HISS predicts that the (010) surface of Li3Tl2Br5 [C2/m] (6.3 Å film) has a calculated minimum vertical band gap of 4.486 eV.

optB88-vdW predicts that rhombohedral Ca₂LaTaO₆ [R3̄] has a calculated max. energy gap near E_F of 3.848 eV and a calculated electronic gap between occupied and empty levels of 3.848 eV.

PET-OMAD-S (machine-learned potential) gives orthorhombic Zr₂AlSi₂ [Immm] an E_f of -0.81 eV atom⁻¹.

MVS gives the (110) surface of HfTiNbPd [P4mm] (11.5 Å film) an electron work function of 4.23 eV.

HISS predicts that a rhombohedral PdZnF₆(112̄0) slab [R3̄] (12.5 Å film) has a conduction band minimum below the vacuum level of 7.63 eV.

PET-OMAD-S (machine-learned potential) predicts that La substituting for Sc in Sc2PBi [R-3m] (1 in 14) has a ΔE_sub of 0.30 eV.

LAK gives a tetragonal Rb₄OBr₂(001) slab [I4/mmm] (8.5 Å film) a conduction band minimum below the vacuum level of 1.32 eV.

HSE06 gives an orthorhombic Ba₂PbF₆(001) slab [Immm] (6.4 Å film) a valence band maximum below the vacuum level of 6.18 eV.

optB86b-vdW gives tetragonal ZnSnBi₂ [I4̄2d] an electronic DOS in a window of about ±0.2 eV centered on the Fermi energy of 0.109 states/eV per atom.

r²SCAN predicts that the (110) surface of HfPd5In4 [P4/mmm] (7.0 Å film) has a surface energy γ of 0.99 J m-2.

HSE06 predicts that a neutral calcium monovacancy (18-fold site) in triclinic CaPt₅Sb [P1̄] (42-atom cell) has an electronic DOS in a window of about ±0.4 eV centered on the Fermi energy of 0.482 states/eV per atom.

HISS predicts that an atomically thin sheet of monoclinic TaW₂S₄Se₂ [Cm] (2 layers) has a calculated band gap E_g of 0.00 eV.